| compound | system | theory | remark | ΔEB(O 1s, initial state) with respect to the pristine-film O average [eV] | change in the atom's initial-state O 1s binding energy on introducing the defect [eV] |
|---|---|---|---|---|---|
| indium gallium oxide (amorphous, 2 In per 1 Ga) | O atom (bonded to 3 In; 3.04 Å from the defect) at an O vacancy (charge 0; the missing O was bonded to 4 In; nearest metals In at 1.9 Å, In at 2.1 Å, In at 2.2 Å, In at 2.6 Å and In at 3.6 Å) | DFT (r2SCAN) | not checked against measurements; a learned potential made the glass; it may ionize in a larger cell; with the core hole its sign may differ | -0.66 | 0.16 |
| a-InGaZnO4 at a low density of 5.53 g/cm³ | O atom (bonded to 2 In and 1 Ga; 2.93 Å from the defect) at an O vacancy (charge 0; the missing O was bonded to 1 In, 1 Ga and 1 Zn; nearest metals Zn at 1.4 Å, Ga at 1.7 Å, In at 1.9 Å, Zn at 2.8 Å and Zn at 3.4 Å) | DFT (r2SCAN) | not checked against measurements; a learned potential made the glass; with the core hole its sign may differ | -0.23 | 0.14 |